Calculated properties

[GGA-PBEsol] BaAs2N in C2/m: frequency of the lowest Γ-point optical mode (negative values denote imaginary frequencies) = 64.06 cm^-1
[HSE] Ti₂Ta₅Hf in I4/mmm: frequency of the lowest Γ-point optical mode (negative values denote imaginary frequencies) = -108.7 cm^-1
[BEEF-vdW] CsAuS2 in P4/mbm: frequency of the lowest Γ-point optical mode (negative values denote imaginary frequencies) = 25.16 cm^-1
[optB88-vdW] SrMgZnGa₂ in I4̄m2: frequency of the lowest Γ-point optical mode (negative values denote imaginary frequencies) = 90.81 cm^-1